Computed values

When the O 1s core level of triclinic CuWO4 [P-1] (reference: IrO2, in space group 136) is calculated with r²SCAN, the binding energy with respect to the top of the valence band is 528.83 eV, the binding energy shift ΔEB is -1.17 eV, the initial-state contribution to the core-level shift is -2.23 eV and the final-state contribution to the core-level shift is 1.07 eV. We ran HSE on Ag 3d5/2 in chalcopyrite AgAlSe2 [I-42d, tetragonal] and found that its binding energy with respect to the top of the valence band is 364.92 eV. We ran HSE on O 1s in pyrochlore Lu2O7Sn2 and found that its binding energy with respect to the top of the valence band is 526.75 eV. We ran HSE on Zn 2p3/2 in ilmenite-type O3SnZn and found that its binding energy with respect to the top of the valence band is 1016.00 eV. When Bi 4f in kawazulite (Bi2SeTe2) (reference: bismuth, in space group 166) is calculated with r²SCAN, the binding energy with respect to the top of the valence band is 157.53 eV, the binding energy shift ΔEB is 0.53 eV, the initial-state contribution to the core-level shift is 0.35 eV and the final-state contribution to the core-level shift is 0.18 eV. We ran HSE on the Mg 2p3/2 core level of MgZnSi2P4 [I-4] and found that its binding energy with respect to the top of the valence band is 48.65 eV. We ran r²SCAN on the K 2p core level of K4OsO6 [R-3c] (reference: potassium, in space group 229) and found that its binding energy with respect to the top of the valence band is 291.33 eV, its binding energy shift ΔEB is -3.27 eV, its initial-state contribution to the core-level shift is -4.55 eV and its final-state contribution to the core-level shift is 1.28 eV. When Sr 3d in scheelite-type MoO4Sr (reference: strontium, in space group 225) is calculated with r²SCAN, the binding energy with respect to the top of the valence band is 130.75 eV, the binding energy shift ΔEB is -3.45 eV, the initial-state contribution to the core-level shift is -5.38 eV and the final-state contribution to the core-level shift is 1.93 eV.